Computed values

| formula | space group | system | method | remark | result |
|---|---|---|---|---|---|
| Be-substituted m-phase ZrO2 (P21/c) with a Be cation fraction of 3.12% and a compensating O-vacancy fraction of 1.56% | - | lattice-matched to the polar phase's (111) plane under +2% biaxial strain, own minimum-energy orientation, cation disorder from a single Zr31BeO63 SQS | r²SCAN+rVV10 | not checked against measurements | energy above the polar Pca2_1 film -20.3 meV per formula unit |
| SiN:H (Si-rich, amorphous, H content 13 at.%, model Si52N56H16) | - | reaction Si-H + HBr → Si-Br + H2 of one molecule with one Si-H bond, for a single site chosen for its low-energy transition state, bond length 1.48 Å, the Si under attack bound to 1 H and 3 N and the departing H to 1 Si | r²SCAN+rVV10 | not checked against measurements; the glass is a bond-switching model | energy of the molecular precursor state relative to the gas-phase molecule plus the empty glass -0.42 eV |
| 0.5 ML O(3-fold hollow)/Mo(110)-(2×1) | - | surface O atom (bonded to 3 Mo, and to Mo of the adsorbate; 0.1 Å above the adsorbate-free surface's top heavy atom) beside intact adsorbed MoOCl4, surface coverage 0.89 nm⁻² | RPBE ΔSCF on r²SCAN+rVV10 geometries | its lab check passed, but had no case like this; partly dissociated, with a bond stretched by over 18%; at best metastable, as a reacted form is lower | BE(O 1s) relative to the Fermi edge with single-line experimental calibration 530.49 eV |
| Na on Ru's site in amorphous Ru50Ti50 | - | mean over sites | r2SCAN | a learned potential made the glass | Bader charge on the Na atom 0.70 e; VB(Na) 7.1 Å3; magnetic moment of Na 0 μB; shortest interatomic distance from Na 2.64 Å |
| O interstitial near the amorphous HfO2/amorphous Al2O3 interface | - | 0.3 Å into the amorphous Al2O3 from interface 2, bonded to 2 Al + 1 Hf at charge 0, bonded to 2 Al + 1 Hf at charge -2, Fermi level at the VBM of amorphous HfO2, against O2 molecules | HSE06 | one site in one model; not checked against measurements | formation energy of the defect with charge q = 0 0.35 eV; formation energy of the defect with charge q = -1 2.89 eV |
| cubic Y2O3 | Ia-3 | Al on Y's site next to N on O's site, charge +3, C1 symmetry, local vibrational mode: the 5th highest of 6 | r2SCAN | - | proportion of the vibrational mode's kinetic energy localised on the nitrogen of the defect 0.39; fraction of the mode's kinetic energy on one O atom 1.48 Å from the defect N atom 0.20; fraction of the mode's kinetic energy on one O atom 1.77 Å from the defect Al atom 0.13; proportion of the vibrational mode's kinetic energy localised on the aluminum of the defect 0.09; fraction of the mode's kinetic energy on one O atom 1.78 Å from the defect Al atom 0.04; fraction of the mode's kinetic energy on one O atom 1.76 Å from the defect Al atom 0.04 |
| pseudomorphic Si0.5Ge0.5/Si(001) | - | Si atom (bonded to 2 Si at 2.37 to 2.50 Å and 1 Ge at 2.42 Å; 2.0 Å from the defect's centre; 2.1 Å into the Si0.5Ge0.5 from the interface) at a Ge vacancy (charge -1; spin moment 1 μB; 3.5 Å into the Si0.5Ge0.5 from the interface) in a stack | HSE06 | one small model of the interface | Si IAO charge (ground state) 0.04 e |
| gas-phase protolysis Ru(Me-amd)2(CO)2 + N2H4 → Ru(Me-amd)(NH2NH)(CO)2 + HMe-amd | - | HMe-amd: N,N'-dimethylacetamidine, Me-amd: N,N'-dimethylacetamidinate | transition-state theory with Eckart tunneling on r²SCAN-D4//ωB97X-D3(BJ) | the same calculation in ωB97M-V missed its lab check on rates; overstated, as the saddle lies below the reactants | log10 of the high-pressure-limit rate constant (cm³ molecule⁻¹ s⁻¹) at 100 °C -14.5; log10 of the high-pressure-limit rate constant (cm³ molecule⁻¹ s⁻¹) at 200 °C -13.0; log10 of the high-pressure-limit rate constant (cm³ molecule⁻¹ s⁻¹) at 300 °C -12.7; log10 of the high-pressure-limit rate constant (cm³ molecule⁻¹ s⁻¹) at 400 °C -12.9 |
| hydrogen incorporated at one Sc lattice site 2.6 Å beneath the ScSi(010) surface (Sc-terminated) | - | axes c < a < b, H sits at the side of the vacancy, whose formation is included | RPBE on rescaled rev-vdW-DF2 geometries | the same calculation in rev-vdW-DF2 missed its lab check on pure metals; run without spin, though it may be magnetic | energy to substitute H for Sc, with H from ½ H2(g) and Sc returned to Sc(s) 2.92 eV; ΔE_seg (this site minus the equivalent site at 4.8 Å depth) -0.13 eV |
| CF2O/Pt(111) | - | - | optB88-vdW//rev-vdW-DF2 | the same calculation in rev-vdW-DF2 missed its lab check on binding energies | free energy of adsorption with harmonic vibrational contributions at 200 °C and 10 Pa 0.80 eV; free energy of adsorption with harmonic vibrational contributions at 300 °C and 10 Pa 1.01 eV; free energy of adsorption with harmonic vibrational contributions at 400 °C and 10 Pa 1.21 eV |
| a-InGaZnO (In:Ga:Zn = 3:1:1) with one O atom replaced by F | - | on O site, pre-defect bond distances to Ga/In/In = 1.83/2.07/2.20 Å | HSE06 (relaxed in HSE06) | a learned potential made the glass; not checked against measurements; one site in one model | Fermi level, counted upwards from the conduction band minimum, at which the ion takes two electrons and parts into a neutral O vacancy and a distant ion (charge +1) 0.47 eV |
| TiF4/SiH2I2 thermal ALD process for TiSi2 on Si-terminated TiSi2(111) (C54 phase) | - | doses: 10 Pa for 2 s then 100 Pa for 10 s, with 5 s purges | a mean-field microkinetic model on optB88-vdW//rev-vdW-DF2 (worse than guessing on published processes) | this model missed its lab check; some by-products' volatility is assumed; saturation is unsure, as dense layers rebuild the surface; no growth of TiSi2; that may be false, as this functional puts deposition too far uphill | net GPC (Si, 100 °C) 0.00 atoms/nm²; net GPC (Ti, 100 °C) 0.00 atoms/nm²; net GPC (Si, 200 °C) 0.26 atoms/nm²; net GPC (Ti, 200 °C) 0.13 atoms/nm² |
| parallel-oriented bilayer of GaSe-type GaTe sliding with AbbA BccB as the initial and AbbA CaaC as the final stacking | - | registry given bottom first, anions in caps | r²SCAN+rVV10 | - | in-plane lattice parameter a constrained to the monolayer value 4.064 Å |
| bare Rh(111) | - | surface Rh atom (bonded to 9 Rh, and to C and Al of the adsorbate; 0.2 Å above the adsorbate-free surface's top heavy atom; one of 2 alike) beside the adsorbed product of the step AlMe3 → AlMe2* + Me*, coverage 1.01 per nm² | PBEsol ΔSCF on r²SCAN+rVV10 geometries | its lab check passed, but had no case like this; the product may have lower forms | BE(Rh 3d5/2) relative to the Fermi edge with single-line experimental calibration 307.10 eV; Rh 3d5/2 chemical shift referenced to the substrate's own Rh 3d5/2 line -0.12 eV |
| SnO2 (P42/mnm) with Te on 4.17% of the Sn sites (1.1×10²¹ cm⁻³) | - | periodic array of neutral dopants, at the undoped r2SCAN lattice, no spin-orbit coupling | HSE06 on r²SCAN geometries | not checked against measurements | doped-to-undoped conduction band velocity ratio at the filling level for one electron per dopant, corrected for supercell band folding 0.92; retained spectral weight (unfolded conduction band, at the level for 1 electron/dopant) 83 %; proportion of conduction-band wavefunction weight on Te sites at EF assuming one electron per dopant 2.5 %; wavefunction weight of the undoped conduction band on the replaced atom, at the nominal Fermi level for one electron per impurity atom 2.3 % |
| zincblende AlAs | F-43m, cubic | beryllium-oxygen pair (BeAl–OAs), charge 0, atom: Be with 3 As at 2.21 Å, part of the defect | r²SCAN ΔSCF | such values missed their lab check, which had only other elements; one k-point can split like atoms by about 0.3 eV | Be 1s BE shift referenced to the beryllium-on-aluminum defect with charge -1 0.79 eV |